{"compound": "aqueous Si–Si hydrolysis of the silicon model cluster Si(SiH3)2(OH)–SiH3", "system": "no further explicit waters, etchant at 1 mol/L, direct path with no adduct", "method": "r2SCAN-D4/SMD//B3LYP-D4", "remark": "this method missed its lab check", "maximum Gibbs energy rise from the reactants or any minimum to a later transition state at 25 °C [kJ mol⁻¹]": 149.1, "log10 of the Eyring rate constant per bond (s⁻¹) in pure water at 25 °C": -13.3}
{"compound": "polar Pca2₁ phase of HfO2 with 3.12 cat.% V and N on 1.56% of anion sites", "system": "fully relaxed, single Hf31VO63N SQS", "method": "r2SCAN+rVV10", "mean Z* of V [e]": 4.67, "mean Z* of Hf [e]": 5.22, "mean Z* of O [e]": -2.61, "mean Z* of N [e]": -2.26}
{"compound": "SiH3N(CH3)2 adsorbed on the Mo(111) surface", "method": "optB88-vdW//rev-vdW-DF2", "remark": "the same calculation in rev-vdW-DF2 missed its lab check on binding energies; some starts fell apart, so it may be short-lived", "Gibbs adsorption energy within the harmonic approximation at 200 °C and 10 Pa [eV]": -0.91, "Gibbs adsorption energy within the harmonic approximation at 300 °C and 10 Pa [eV]": -0.63, "Gibbs adsorption energy within the harmonic approximation at 400 °C and 10 Pa [eV]": -0.36}
{"compound": "4-layer stack of InSe in AbbA CaaC AccA CbbC stacking", "system": "stacking written from the bottom layer up, anion sites capitalized", "method": "rev-vdW-DF2 with spin-orbit coupling", "remark": "not checked against measurements", "⟨φ⟩_2 − ⟨φ⟩_1 (layer averages of the electrostatic potential at the atoms, numbered from the lowest layer) [mV]": 29.1, "⟨φ⟩_3 − ⟨φ⟩_2 (layer averages of the electrostatic potential at the atoms, numbered from the lowest layer) [mV]": 0.0, "⟨φ⟩_4 − ⟨φ⟩_3 (layer averages of the electrostatic potential at the atoms, numbered from the lowest layer) [mV]": -29.1}
{"compound": "Ta", "space_group": "Im-3m", "system": "under equibiaxial tensile strain in the (100) plane, relaxed along the normal", "method": "DFT (PBEsol)", "average in-plane true stress at 8% biaxial strain [GPa]": 11.9, "average in-plane true stress at 10% biaxial strain [GPa]": 16.1, "average in-plane true stress at 12% biaxial strain [GPa]": 19.9, "average in-plane true stress at 14% biaxial strain [GPa]": 22.6, "average in-plane true stress at 15% biaxial strain [GPa]": 22.3, "average in-plane true stress at 16% biaxial strain [GPa]": 15.4}
{"compound": "gas-phase ligand exchange Mo(CH2CHCH2)Cp(CO)2 + Al(CH3)3 → Mo(CH2CHCH2)(CH3)(CO)2 + Al(CH3)2Cp", "method": "PBE0-D3(BJ)//ωB97X-D3(BJ)", "remark": "not checked against measurements", "ΔH_rxn at 298 K [kJ mol⁻¹]": 208.2}
{"compound": "AlN(10-10), with one NH2 on each top Al and one H on each top N", "system": "reaction NH2* + H2S → SH* + NH3 (surface group's replacement), 0.93 nm² cell", "method": "HSE06-D3(BJ)//r2SCAN+rVV10", "computed electronic gap of the thin slab model with its surface states prior to the reaction step [eV]": 4.91, "highest occupied orbital energy E_HOMO of the unreacted slab (vacuum level at zero) [eV]": -5.93, "vacuum-referenced LUMO level of the slab prior to the reaction [eV]": -1.01, "computed band gap of the thin slab after the reaction step (surface states included, any gas-phase product removed) [eV]": 4.84, "top of the slab's occupied states referenced to vacuum after the step once any gaseous product has left [eV]": -6.30, "E_LUMO of the reacted slab vs. vacuum (any gas-phase product removed) [eV]": -1.46}
{"compound": "the reaction Pt(CH2CHCH2)* → Pt(CH2CHCH)* + H* on Pt(111)", "method": "optB88-vdW//rev-vdW-DF2", "remark": "this method puts whole depositions too far uphill", "ΔEr (each adsorbed species calculated separately) [eV]": 0.35}
{"compound": "gaseous GeH3(OiPr)", "system": "name: isopropoxygermane", "method": "ωB97M-V//ωB97X-D3(BJ)", "cation energy change on optimisation from the neutral molecule's geometry [eV]": -0.52}
{"compound": "gaseous P(vinyl)3⁺", "system": "doublet, cation of: trivinylphosphine", "method": "ωB97X-D3(BJ)", "shortest P–C bond length (central atom to ligand) [angstrom]": 1.748, "maximum P–C distance (central atom to ligand) [angstrom]": 1.775, "minimum C-P-C angle [deg]": 114, "widest C–P–C angle [deg]": 115}
{"compound": "B-doped wurtzite AlN with B on 12.5% of cation sites", "system": "no applied stress, one quasirandom Al42B6N48 supercell, single-domain homogeneous reversal by way of the h-BN-type structure", "method": "DFT (LDA)", "remark": "not checked against measurements", "transition-state energy for polarization switching, relative to the initial polar state [meV per formula unit]": 273.8, "energy of the switched state relative to the initial state, with the dopant sites unchanged [meV per formula unit]": 0.0}
{"compound": "gas-phase dissociation PdCp(OH)⁻ → PdCp + OH⁻", "method": "ωB97M-V//ωB97X-D3(BJ)", "remark": "not checked against measurements; a structure keeps a stray imaginary mode", "dissociation energy (T = 0 K) [eV]": 2.71}